When Fe2IrI8 (Cm) is calculated with r2SCAN+U+rVV10, the energy above hull (E_hull) is 105 meV/atom, the volumetric mass density is 5.47 g/cc and the ΔEf with SOC is -0.187 eV atom⁻¹.
We ran r2SCAN+rVV10 on CsNaPtBr6 (P312) and found that its electron density-of-states effective mass is 9.3 m_e, its 300 K effective density of conduction-band states NC is 7.1e+20 cm⁻³, its energy difference between the first and second conduction bands is 0.03 eV, its hole mass is 7.4 m_e, its hole DOS mass mdh is 11 m_e and its effective valence band density of states (300 K) is 9.5e+20 cm⁻³.
When Sc2Zn2Ga (P4/mbm) is calculated with DFT (r2SCAN), the first-neighbor distance r(Zn–Zn) is 2.42 Å, the dNN(Zn–Ga) is 2.57 Å and the dNN(Sc–Zn) is 2.80 Å.
We ran DFT (r2SCAN) on Nb12RhPt3 (Pmmm) and found that its plasma energy is 2.32 eV, its root-mean-square Fermi velocity is 1.81 ×10⁵ m/s, its electrical resistivity times electron MFP is 18.9 ×10⁻¹⁶ Ω m², its ħω_p,min is 2.20 eV, its maximum plasma energy ħω_p is 2.39 eV and its best-axis ρλ is 17.8 ×10⁻¹⁶ Ω m².
When Ca3Zn2P4 (C2/m) is calculated with DFT (r2SCAN), the ΔHf is -1.02 eV atom⁻¹.
When ordered Hf0.5Zr0.5Co (Fm-3m) is calculated with DFT (r2SCAN), the average Bader volume per Hf atom is 14.5 Å3, the average Bader volume per Zr atom is 14.0 Å3 and the average Bader volume per Co atom is 18.2 Å3.
We ran DFT (r2SCAN) on Au4ZnGa2 (R-3m) and found that its volumetric mass density is 13.5 g/cc.
When LaMg4Pd2 (Cmmm) is calculated with DFT (r2SCAN), the CIELAB lightness is 86, the a* is 1, the CIE 1976 b* coordinate is 14 and the chroma C* is 14.